crystal; case; method; remark; result
pristine Ir(111); "N atom (in C2H6N; bonded to 2 C, and to Ir of the surface) of reacted ZrCp(NMe2)3 (split into C9H17N2Zr (on Ir) and C2H6N (on Ir)), coverage 0.98 per nm²"; r2SCAN on r2SCAN+rVV10 geometries; other products may be lower; "Bader charge of N (ground state) -1.09 e; Bader charge of N (with the core hole, counting its charge) -1.13 e; adsorbate's gain of Bader electrons with the core hole (which overstates the charge transfer) 0.78"
GaN; tin at the gallium position complexed with the gallium vacancy, charge -2, atom: N with 2 Ga at 1.87 Å and 1 Sn at 1.96 Å, 2.0 Å from the defect; DFT-r2SCAN; -; "Bader charge of N (ground state) -1.54 e; change in the Bader charge of N (from the perfect crystal) 0.07 e"
AlN(10-10) with one NH2 on each surface Al atom and one H on each surface N atom; "surface N atom (bonded to 3 Al, and to Al of the adsorbate; 1.7 Å below the adsorbate-free surface's top heavy atom) beside the adsorbed product of the step N-AlMe2* + NH3 → N-AlMe(NH2)* + CH4 (earlier: AlMe3 monomer binds at N-H and loses Me as CH4), coverage 1.08 per nm²"; r2SCAN on r2SCAN+rVV10 geometries; the product may have lower forms; "Bader charge of N (ground state) -2.41 e; Bader charge of N (with the core hole, counting its charge) -1.77 e"
β-Si3N4(0001) with 6.0 NH2 and 6.0 NH per nm²; "surface N atom (bonded to 2 H and Si, and to Si of the adsorbate; level with the adsorbate-free surface's top heavy atom) beside intact adsorbed SiF4, coverage 0.67 per nm²"; r2SCAN on r2SCAN+rVV10 geometries; -; "Bader charge of N (ground state) -1.71 e; Bader charge of N (with the core hole, counting its charge) -1.52 e"
dehydrated amorphous SiO2 with strained, exposed Si sites and 1.4 free OH/nm²; N atom (bonded to 2 H and C, and to Si of the surface) of intact adsorbed aniline, coverage 0.69 per nm²; r2SCAN on r2SCAN+rVV10 geometries; "one small patch, and a learned potential made the glass; the surface is metastable, as it has a lower form"; "Bader charge of N (ground state) -1.37 e; Bader charge of N (with the core hole, counting its charge) -1.33 e; adsorbate's gain of Bader electrons with the core hole (which overstates the charge transfer) 0.15"
bare (100) face of TiN; "N atom (in C9H17HfN2; bonded to 2 C and Hf, and to Ti of the surface; one of 2 alike) of the adsorbed product of the step HfCp(NMe2)3 → Hf(C5H5)(NMe2)2* + NMe2*, coverage 0.86 per nm²"; r2SCAN on r2SCAN+rVV10 geometries; "the program warned about the relaxation's electronic state; the product may have lower forms; the hole is probably overscreened in this small cell"; "Bader charge of N (with the core hole, counting its charge) -1.22 e; adsorbate's gain of Bader electrons with the core hole (which overstates the charge transfer) 0.70"
amorphous HfO2 between TaN(001) electrodes with 4.8 more O per nm²; "N atom (bonded to 5 Ta at 2.15 to 2.36 Å; in the electrode's outer plane) in a stack"; DFT-r2SCAN; "one small model of the interface; the stack has a lower, rebuilt form"; Bader charge of N (ground state) -1.75 e
amorphous InGaZnO4 surface at a coverage of 6.9 OH per nm²; "N atom (bonded to 2 H and N, and to Ga of the surface; donating 2 H bonds to O) of intact adsorbed N2H4, coverage 0.86 per nm²"; r2SCAN on r2SCAN+rVV10 geometries; "one small patch, and a learned potential made the glass; the surface is metastable, as it has a lower form"; "Bader charge of N (ground state) -0.90 e; Bader charge of N (with the core hole, counting its charge) -0.98 e; adsorbate's gain of Bader electrons with the core hole (which overstates the charge transfer) 0.27"
pristine Ru(0001); "N atom (in C10H24N3W; bonded to C and W, and to Ru of the surface; one of 2 alike) of reacted W(NtBu)2(NMe2)2 (split into C10H24N3W (on Ru) and C2H6N (on Ru)), coverage 0.63 per nm²"; r2SCAN on r2SCAN+rVV10 geometries; other products may be lower; "Bader charge of N (ground state) -1.15 e; Bader charge of N (with the core hole, counting its charge) -1.13 e; adsorbate's gain of Bader electrons with the core hole (which overstates the charge transfer) 0.84; range of the initial-state N 1s shifts over the like atoms (highest less lowest) 0.22 eV"
sinoite (Si2N2O); oxygen vacancy complexed with hydrogen in an interstitial position, charge -1; DFT-r2SCAN; -; "Bader charge of N (one atom 3.0 Å from the defect's centre) -2.26 e; Bader charge of Si (one atom 3.1 Å from the defect's centre) 3.12 e; Bader charge of N (one atom 3.2 Å from the defect's centre) -2.31 e; Bader charge of O (one atom 3.3 Å from the defect's centre) -1.64 e; Bader charge of Si (one atom 3.4 Å from the defect's centre) 3.12 e; Bader charge of N (one atom 3.4 Å from the defect's centre) -2.31 e"
Mo(110)-(2×1) with 0.5 ML of O in threefold hollow sites; "N atom (in C2H6N; bonded to 2 C, and to 2 Mo of the surface) of the adsorbed product of the step SiMe3(NMe2) → SiMe3* + NMe2*, coverage 0.89 per nm²"; r2SCAN on r2SCAN+rVV10 geometries; the product may have lower forms; "Bader charge of N (ground state) -1.19 e; Bader charge of N (with the core hole, counting its charge) -1.18 e; adsorbate's gain of Bader electrons with the core hole (which overstates the charge transfer) 0.58"
pristine C54 TiSi2(001); N atom (bonded to 2 H and C, and to Ti of the surface) of intact adsorbed aniline, coverage 0.64 per nm²; r2SCAN on r2SCAN+rVV10 geometries; "the thin slab distorts; the surface is metastable, as it has a lower form; a bond of the surface opens"; "Bader charge of N (ground state) -1.30 e; Bader charge of N (with the core hole, counting its charge) -1.30 e; adsorbate's gain of Bader electrons with the core hole (which overstates the charge transfer) 0.46"
Si(100)-(2×1):Cl with Cl–Si–Si–Cl dimers; "N atom (bonded to 3 C; one of 2 alike) of intact adsorbed 1,3-dimethylimidazol-2-ylidene, coverage 0.85 per nm²"; r2SCAN on r2SCAN+rVV10 geometries; a bond of the surface opens; "Bader charge of N (ground state) -1.32 e; range of the initial-state N 1s shifts over the like atoms (highest less lowest) 0.13 eV"
tetragonal GeO2; nitrogen at the oxygen position complexed with nitrogen at the oxygen position, charge +2, atom: N with 1 N at 1.24 Å and 2 Ge at 1.87 to 2.12 Å, part of the defect; DFT-r2SCAN; -; Bader charge of N (ground state) -0.61 e
CoSi2(111) (bare, Si-Co-Si termination); "N atom (in C4H12NSi; bonded to 2 C and Si, and to Si of the surface) of reacted SiH3(NEt2) (split into C4H12NSi (on Co and Si) and H (on Co and Si)), coverage 0.91 per nm²"; r2SCAN on r2SCAN+rVV10 geometries; other products may be lower; "Bader charge of N (ground state) -1.60 e; Bader charge of N (with the core hole, counting its charge) -1.38 e; adsorbate's gain of Bader electrons with the core hole (which overstates the charge transfer) 0.53"
cubic In2O3; gallium at the indium position complexed with nitrogen at the oxygen position, charge -1, on the In site with 6 O at 2.18 Å, atom: N with 1 Ga at 1.98 Å and 3 In at 2.11 to 2.17 Å, part of the defect; DFT-r2SCAN; -; Bader charge of N (ground state) -1.51 e